Calculated properties

Within HSE06@PBE, a neutral Te vacancy (site 2 of 3) in In4Te5S (Cm) (30-atom cell) is found to have a calculated widest gap near the Fermi level of 1.228 eV and a calculated gap between filled and empty levels of 1.228 eV.
Within HSE06@PBE, Bi2Sb2S3Te3 (Cm) is found to have a calculated widest gap near the Fermi level of 0.667 eV and a calculated gap between filled and empty levels of 0.667 eV.
Within DFT (PBE), a Se substitutional on As (Se(As)) in cubic AlAs (site fraction 1/16) is found to have a calculated widest gap near the Fermi level of 1.353 eV and a calculated gap between filled and empty levels of 0.000 eV. Experiment gives undoped AlAs (F-43m) a band gap of 2.16 eV (298 K).
Within mBJ, SnSi5N8 (Pm) is found to have a calculated widest gap near the Fermi level of 4.172 eV and a calculated gap between filled and empty levels of 4.172 eV.
A neutral Mg-site vacancy (V(Mg)) in Mg4AlNbO8 (I-4) (28 atoms/cell) was studied in DFT (PBE), where its calculated widest gap near the Fermi level equals 3.442 eV and its calculated gap between filled and empty levels equals 0.220 eV.
Within HSE06@PBE, 2H-SiGe is found to have a calculated widest gap near the Fermi level of 1.004 eV and a calculated gap between filled and empty levels of 1.004 eV. Experiment gives Si0.5Ge0.5 (alloy, amorphous) an optical gap of 1.45 eV (film, hydrogenated a-Si,Ge:H, about 50 at.% Ge, glow discharge, Tauc plot).
Within DFT (PBE), a neutral O-site vacancy (V(O)) (next to 1 Zr) in Pb2ZrTiO6 (Pmm2) (30 atoms/cell) is found to have a calculated widest gap near the Fermi level of 1.668 eV and a calculated gap between filled and empty levels of 0.541 eV.
Within HSEsol, neutral Nb on the Na site (Nb(Na)) in NaLiTaNbO6 (R3) (40 atoms/cell) is found to have a calculated widest gap near the Fermi level of 3.891 eV, a calculated gap between filled and empty levels of 0.764 eV, a net spin moment of the cell of 2 μB and a largest spin moment on one atom of 0.816 μB.
A neutral K vacancy in KLaTi2O6 (P4/mmm) (40-atom cell) was studied in r2SCAN meta-GGA, where its calculated widest gap near the Fermi level equals 2.395 eV and its calculated gap between filled and empty levels equals 0.000 eV.
Within r2SCAN meta-GGA, a neutral Al-site vacancy (V(Al)) (site 2 of 5) in GaAl5P3As3 (P3m1) (48 atoms/cell) (remark: doubtful: the moment doesn't fit the electron count, so bands are partly filled on this k-mesh) is found to have a calculated widest gap near the Fermi level of 0.787 eV and a calculated gap between filled and empty levels of 0.000 eV.
Within WC, GeSi3 (P-6m2) is found to have a calculated widest gap near the Fermi level of 0.246 eV and a calculated gap between filled and empty levels of 0.246 eV.
Within HSE06 hybrid DFT, a Ge substitutional on In (Ge(In)) (site 2 of 2) in a sheet of InGa2Se3 (Ge doping level: 16.7%) (remark: doubtful: the k-mesh, or the interpolation on it, may be too coarse) is found to have a calculated widest gap near the Fermi level of 1.842 eV, a net spin moment of the cell of 1 μB and a largest spin moment on one atom of 0.131 μB.